## CoAs2 [P21/c], +0.5% uniaxial strain along [010]
LC-ωPBE results
calculated direct band gap: 3.874 eV
experiment: unstrained CoAs2 (P21/c): band gap 0.35 eV (thermal gap, approximate)

## Pb2SnS3 [P2_1/m]
HSE06 results
calculated direct band gap: 0.253 eV